Calculated properties

Q: What does r²SCAN give for Al0.67Sc0.33N (wurtzite), Y content 16.7% of cation sites ((0001) thin film, in-plane biaxial strain +3%, one Al24Sc16Y8N48 quasirandom supercell, homogeneous ferroelectric switching along the path through the planar h-BN-like configuration) (remark: the same calculation in r2SCAN+rVV10 missed its lab check; real films switch at far lower fields)?
A: The intrinsic coercive field for forward switching, from the steepest slope of the energy path is 10.2 MV/cm and the intrinsic coercive field from the maximum slope of the switching path, backward is 10.4 MV/cm.

Task: estimate the GGA-PBEsol result for polar orthorhombic (Pca21) ZrO2 with Er on 6.25% of the cation sites and compensating vacancies on 1.56% of the O sites ((111)-oriented film at +2% epitaxial strain, biaxial, one Zr30Er2O63 special quasirandom structure, uniform switching through the t-phase) (remark: the same calculation in r2SCAN+rVV10 missed its lab check; real films switch at far lower fields).
Answer: intrinsic coercive field for forward switching, from the steepest slope of the energy path 6.9 MV/cm and intrinsic coercive field from the maximum slope of the switching path, backward 4.2 MV/cm

Task: estimate the DFT-LDA result for wurtzite ZnO co-doped with Li (16.7% of cation sites) and Sc (16.7% of cation sites) (unstressed, one Zn32Li8Sc8O48 SQS, uniform polarity inversion across the flat-layer hexagonal state) (remark: the same calculation in r2SCAN+rVV10 missed its lab check; real films switch at far lower fields).
Answer: intrinsic coercive field for forward switching, from the steepest slope of the energy path 6.2 MV/cm and intrinsic coercive field from the maximum slope of the switching path, backward 4.9 MV/cm

Task: estimate the r2SCAN+rVV10 result for polar orthorhombic (Pca21) Hf0.75Zr0.25O2 with Sc on 12.5% of the cation sites and compensating vacancies on 3.12% of the O sites (stress-free boundary conditions, one quasirandom Hf21Zr7Sc4O62 simulation cell, whole-cell polarization switching that swaps polar and spacer layers) (remark: this method missed its lab check; real films switch at far lower fields).
Answer: intrinsic coercive field for forward switching, from the steepest slope of the energy path 7.5 MV/cm and intrinsic coercive field from the maximum slope of the switching path, backward 5.7 MV/cm